Computed values

magnesium oxide (MgO) in Fm$\bar{3}$m, Ti$_\text{Mg}$–H$_\text{i}$ center, charge 0, spin 1/2, about Cs symmetry, nucleus: H with 1 Ti at 1.62 Å and 3 Mg at 1.84 to 1.88 Å, part of the defect, 1.62 Å from the atom with the most spin by HSE -> smallest-magnitude principal value of the ¹H hyperfine tensor -29.6 MHz, middle principal ¹H HFC value by magnitude -70.9 MHz, largest-magnitude principal value of the ¹H hyperfine tensor -77.3 MHz
ferroelectric orthorhombic HfO$_2$, Mg$_\text{Hf}$–H$_\text{i}$ center, charge 0, spin 1/2, about C1 symmetry, nucleus: H with 1 O at 0.98 Å, 1 Mg at 2.16 Å and 1 Hf at 2.52 Å, part of the defect, 2.99 Å from the atom with the most spin by HSE (remark: this charge is never the stable one; the electron may be partly the host's own) -> smallest-magnitude principal value of the ¹H hyperfine tensor -2.19 MHz, middle principal ¹H HFC value by magnitude -3.02 MHz, largest-magnitude principal value of the ¹H hyperfine tensor 4.50 MHz